DFT results

trigonal PtS$_{2}$ (platinum disulfide) (space group P$\bar{3}$m1), uniaxial strain ε = -1.5% along [11$\bar{2}$0]; MACE-MPA-0+D3(BJ) (machine-learned potential) (remark: doubtful: it relaxed to a cell whose proportions differ from the given one's by over 8%); lowest zone-center optical phonon frequency (negative if imaginary) 277.8 1/cm